bare Mo(110), N atom (in H3N2; bonded to 2 H and N, and to Mo of the surface) of the adsorbed product of the step N2H4 → NHNH2* + H* (N2H4 dissociates at a bond to H), coverage 0.89 per nm² | PBEsol ΔSCF on r2SCAN+rVV10 geometries (remark: the product may have lower forms) | N 1s core-level binding energy (CLBE, Fermi-level reference, aligned to one measured peak) 400.53 eV
two-atom system of uncharged Y and Bi in free space, zero of energy at infinitely separated atoms, lowest electronic state obtained | scalar-relativistic Hartree-Fock (remark: not checked against measurements) | energy relative to the separated atoms at R = 0.35 Å 10921.2 eV | energy relative to the separated atoms at R = 0.4 Å 7533.1 eV | energy relative to the separated atoms at R = 0.45 Å 5283.1 eV | energy relative to the separated atoms at R = 0.5 Å 3789.4 eV | energy relative to the separated atoms at R = 0.6 Å 2100.6 eV | energy relative to the separated atoms at R = 0.7 Å 1244.5 eV
Ba2MgIr4Ge4 (#63), geometry optimized at the r²SCAN level, axis convention b < a < c | r2SCAN + SOC | ballistic conductance per unit area across the (001) plane 0.190 ×10¹⁵ S/m² | ballistic conductance per unit area across the (100) plane 0.210 ×10¹⁵ S/m² | ballistic conductance per unit area across the (010) plane 0.0715 ×10¹⁵ S/m² | ballistic conductance per unit area across the (110) plane 0.131 ×10¹⁵ S/m² | ballistic conductance per unit area across the (101) plane 0.204 ×10¹⁵ S/m² | ballistic conductance per unit area across the (011) plane 0.120 ×10¹⁵ S/m²
CCH2CHC* + O* → CCHCHC* + OH* step on the (211) surface of Ir | optB88-vdW//rev-vdW-DF2 (remark: the same calculation in rev-vdW-DF2 missed its lab check) | barrier height from the separately adsorbed reactants 1.33 eV